We ran hybrid DFT (HSE06) on Zr2TiS3Se3 (P3m1) and found that its theoretical band gap is 0.93 eV.

When MgV2S4 (C2/m) (on the lattice of MgV2Se4) is calculated with hybrid DFT (HSE06), the theoretical band gap is 0.95 eV.

When tetragonal CsMg₄PAs₂ (P4/mmm, tetragonal) is calculated with evGW0@r²SCAN, the theoretical band gap is 2.15 eV.

We ran hybrid DFT (HSE06) on hexagonal Mg₃BAsO₃ (P6₃/mmc, hexagonal) and found that its theoretical band gap is 1.50 eV.

When trigonal ordered BiSI₀.₇₅Cl₀.₂₅ (P3m1, trigonal) is calculated with HSEsol, the theoretical band gap is 2.27 eV.

We ran DD-r²SCANH on Al2Si2O7 (C2/m) (on the lattice of Sc2Si2O7) and found that its theoretical band gap is 7.43 eV.

We ran r²SCAN+SOC on tetragonal LaRu₂SiAs (I4mm, tetragonal) (under 6 GPa pressure) and found that its theoretical band gap is 0.00 eV.

When monoclinic Cs₂SrGe₂Se₂S₂ (C2/m, monoclinic) (with the lattice vectors of Cs₂SrSn₂Se₂S₂) is calculated with DFT (PBEsol), the theoretical band gap is 0.73 eV.

Measurements on ZrO2 (P42/nmc) find a band gap of 5.8 eV (tetragonal). We ran DFT (r2SCAN) on tetragonal ZrO₂ and found that its theoretical band gap is 4.60 eV.

When cubic RbRaF₆ (Pm3̄, cubic) (+2% uniaxial deformation along [001]) is calculated with mBEEF, the theoretical band gap is 0.00 eV.

When tetragonal RhPt₃ (P4/mmm, tetragonal) is calculated with DFT (PBEsol), the theoretical band gap is 0.00 eV.

We ran DFT (PBEsol) on tetragonal Bi₂O₂Te (I4/mmm, tetragonal) (-0.8% isotropic strain within the (001) plane) and found that its theoretical band gap is 0.00 eV.